CaPtSb (Pnma), Bi substituting for Sb, 1 in 8 by DFT-PBEsol → electronic density of states near the Fermi level (within about 0.4 eV) 0.384 states/eV per atom
tetragonal Ag4CuIn (P4/mmm), palladium-for-silver substitution (13-fold site), 1/16 substitution by hybrid DFT (HSE06) → electronic density of states near the Fermi level (within about 0.4 eV) 0.263 states/eV per atom
RuIr3 (P-6m2), Pt substituting for Ir (next to 12 Ir), 1 in 27 by DFT-PBEsol → electronic density of states near the Fermi level (within about 0.4 eV) 1.015 states/eV per atom
Pt2Pd7 (P-62m), neutral Pd-on-Pt antisite, 27-atom cell by DFT-PBEsol → electronic density of states near the Fermi level (within about 0.4 eV) 1.732 states/eV per atom
Mg4Ag3In (P4/mmm), neutral In vacancy, 64-atom cell by DFT (LDA) → electronic density of states near the Fermi level (within about 0.4 eV) 0.279 states/eV per atom
triclinic Sn2S3Te (P1), chlorine-for-tellurium substitution (site 1 of 2), 1/4 substitution by HISS → electronic density of states near the Fermi level (within about 0.4 eV) 0.163 states/eV per atom
Sr3CaZn2 (P4/mmm), neutral Ca vacancy, 24-atom cell by r²SCAN+SOC → electronic density of states near the Fermi level (within about 0.4 eV) 0.848 states/eV per atom
triclinic Re3P4 (P-1), tungsten-for-rhenium substitution (11-fold site), 1/15 substitution by DFT-PBEsol → electronic density of states near the Fermi level (within about 0.4 eV) 0.412 states/eV per atom
rhombohedral HgCoS2 (R-3m) by BEEF-vdW → electronic density of states near the Fermi level (within about 0.4 eV) 0.492 states/eV per atom
orthorhombic Ti2Cu3Al3 (Pmmm), neutral antisite titanium on the aluminum sublattice (site 1 of 3), 32-atom supercell by r²SCAN+D3(BJ)-ATM (remark: doubtful: the average over energy may be far from the value at the Fermi level itself, and can even change the other way) → electronic density of states near the Fermi level (within about 0.4 eV) 0.711 states/eV per atom
Pt2PdAu9 (P4/mmm), neutral Pt vacancy, 24-atom cell by DFT (r2SCAN) → electronic density of states near the Fermi level (within about 0.4 eV) 0.344 states/eV per atom
tetragonal Sc4PdAg3 (P4/mmm), neutral missing scandium atom (8-fold site), 32-atom supercell by hybrid DFT (HSE06) → electronic density of states near the Fermi level (within about 0.4 eV) 0.605 states/eV per atom
tetragonal Ba2Ti5O9 (P4/mmm) by DFT (r2SCAN) → electronic density of states near the Fermi level (within about 0.4 eV) 0.342 states/eV per atom
MgCu9In2 (C2/m), neutral In-on-Cu antisite (site 3 of 3), 36-atom cell by DFT (r2SCAN) → electronic density of states near the Fermi level (within about 0.4 eV) 0.352 states/eV per atom
Ir3NiSi2 (P-4m2), neutral Ir-on-Si antisite, 24-atom cell by DFT (r2SCAN) → electronic density of states near the Fermi level (within about 0.4 eV) 0.605 states/eV per atom